DFT results

1. magnesium orthogermanate in #141, Ni_Mg, site fraction 1/8: MS-B86bl energy at which optical absorption first reaches 10 per micrometre 4.164 eV, reflectance at 589 nm 9.582 %, real part of the complex refractive index at 589 nm 1.897, optical extinction coefficient at a wavelength of 589 nm 0.000, real part of the complex refractive index at 193 nm 1.901, optical extinction coefficient at a wavelength of 193 nm 0.407
2. In2AuAgTe8 in #2: DFT (r2SCAN) average volume per atom 30.5 Å^3/atom
3. SnLa2CaN in #10, S_N, site fraction 1/6: DFT (r2SCAN) DOS within ~0.4 eV of E_F 0.539 states/eV per atom
4. Al2Ga3N2P3 in #8, neutral V_Ga (site 1 of 3), cell size N_atoms = 30: DFT (r2SCAN) maximum host-atom displacement 0.539 Å
5. LuYO3 in #148, Ti_Y, site fraction 1/6: hybrid DFT (HSE06) calculated largest eigenvalue gap in the neighborhood of the Fermi level 3.014 eV, calculated occupied-unoccupied gap 2.737 eV, net spin magnetic moment per cell 1 μ_B, maximum local spin moment 0.770 μ_B
6. PdRhBaSb2(1 0 0) surface in #129, film 4.7 angstroms in thickness: HISS calculated band gap 0.00 eV
7. Bi2BaO6(0 1 0) surface in #70, film 8.1 angstroms in thickness: DFT (PBEsol) electron affinity (EA) 5.15 eV
8. Ag2Ni3Ca in #65: DFT (PBEsol) DOS within ~0.4 eV of E_F 1.072 states/eV per atom